First-principles data

## Sc4C2F3, boron on the carbon site in a sheet, 1 out of 8
r2SCAN results
DOS near E_F (about ±0.4 eV): 0.265 states/eV per atom

## HfSnS2Te2 (P-3m1), neutral Sn vacancy, 24-atom cell
optB88-vdW results
DOS near E_F (about ±0.4 eV): 0.284 states/eV per atom

## nickel copper selenide Ni4CuSe8 (F-43m)
PBEsol results
DOS near E_F (about ±0.4 eV): 0.601 states/eV per atom
polycrystalline shear modulus in the Voigt-Reuss-Hill approximation: 18.68 GPa
E_VRH: 51.10 GPa
C11: 86.04 GPa
C12: 53.79 GPa
C44: 20.61 GPa

## ordered IrPt3Ge0.5Si3.5 (Pm)
optB86b-vdW results
DOS near E_F (about ±0.4 eV): 0.218 states/eV per atom

## AgCuPS4 (I-4)
HSE06 results
DOS near E_F (about ±0.4 eV): 0.470 states/eV per atom

## Sc4TiN4 (I4/m), W substituting for Sc, 1 in 16
BEEF-vdW results
DOS near E_F (about ±0.4 eV): 0.420 states/eV per atom

## ordered Sn0.5Ge0.25Si0.25 (Pm)
optPBE-vdW results
DOS near E_F (about ±0.4 eV): 0.088 states/eV per atom

## strontium hafnium niobium oxide Sr3HfNb2O9 (P4/mmm), neutral vacancy on the oxygen sublattice (site 2 of 4), 30-atom supercell
r2SCAN+rVV10 results
DOS near E_F (about ±0.4 eV): 0.191 states/eV per atom

## Nb5W3 (Cmmm)
HISS results
DOS near E_F (about ±0.4 eV): 0.771 states/eV per atom

## Mg5PtZn4 intermetallic (P4/mmm), neutral platinum-on-zinc antisite defect (8-fold site), 40-atom supercell
rev-vdW-DF2 results
DOS near E_F (about ±0.4 eV): 0.299 states/eV per atom

## In4AlAs3Sb2 (R3m), Se substituting for Sb (next to 4 In), 1 in 8
r2SCAN+D3(BJ) results
DOS near E_F (about ±0.4 eV): 0.124 states/eV per atom

## vanadium copper nickel phosphide V18CuNi2P3 (P3)
r2SCAN+rVV10 results
DOS near E_F (about ±0.4 eV): 1.034 states/eV per atom

## ordered Zr0.5Ti0.5Te2 (P2/m), bismuth on the zirconium site, 1 out of 4
r2SCAN+rVV10+SOC results
DOS near E_F (about ±0.4 eV): 0.302 states/eV per atom

## WC-type NbN, ruthenium on the niobium site, 1 out of 18
AM05 results
DOS near E_F (about ±0.4 eV): 0.185 states/eV per atom

## C38-type MnAlGe, zinc on the germanium site, 1 out of 8
HISS results
remark: doubtful: the cell isn't fully relaxed
DOS near E_F (about ±0.4 eV): 0.266 states/eV per atom
spin polarization near the Fermi level: -16.15 %
total spin moment per cell: 30.71 μ_B
largest local spin magnetic moment μ_spin: 4.139 μ_B

## ordered W1.5Mo1.5Al (Pmm2), vanadium on the tungsten site (site 1 of 2), 1 out of 12
HSE06 results
DOS near E_F (about ±0.4 eV): 0.326 states/eV per atom

## palladium boride Pd2B (Pnnm)
r2SCAN+SOC results
DOS near E_F (about ±0.4 eV): 0.251 states/eV per atom

## Ba5Al5P (P-6m2)
PBEsol results
DOS near E_F (about ±0.4 eV): 0.431 states/eV per atom

## NbCo2Al3 intermetallic (P4/mmm), cadmium on the aluminum site (8-fold site), 1 out of 12
r2SCAN results
DOS near E_F (about ±0.4 eV): 0.474 states/eV per atom

## FeIr2Zn intermetallic (P4/mmm), nickel on the iridium site, 1 out of 16
PBEsol results
DOS near E_F (about ±0.4 eV): 0.889 states/eV per atom
total spin moment per cell: 0.000 μ_B
largest local spin magnetic moment μ_spin: 2.240 μ_B

## cobalt hafnium fluoride CoHfF6 (Fm-3m), neutral vacancy on the hafnium sublattice, 32-atom supercell
r2SCAN results
DOS near E_F (about ±0.4 eV): 0.279 states/eV per atom
spin polarization near the Fermi level: -11.33 %
total spin moment per cell: 14.93 μ_B
largest local spin magnetic moment μ_spin: 3.002 μ_B

## YCo2In (Pmma)
HSE06 results
DOS near E_F (about ±0.4 eV): 0.333 states/eV per atom
spin polarization near the Fermi level: 23.22 %
largest local spin magnetic moment μ_spin: 2.162 μ_B

## Mg3LaAl8 (P3), neutral Mg-on-Al antisite (site 1 of 4), 36-atom cell
PBEsol results
DOS near E_F (about ±0.4 eV): 0.428 states/eV per atom

## Ir3RhAl6 intermetallic (P3m1), neutral vacancy on the iridium sublattice (site 2 of 3), 30-atom supercell
r2SCAN results
DOS near E_F (about ±0.4 eV): 0.425 states/eV per atom